Calculated properties

formula  system  method  remark  E_seg relative to a substitutional site in bulk Cu (negative if bound) [eV]
Pd solute in the Σ19 (331)/[1-10] symmetrical tilt grain boundary of fcc Cu  Cu substitutional site, 3.3 Å off the boundary plane, 1 solute/1.11 nm²  DFT-r2SCAN  this method missed its lab check  -0.04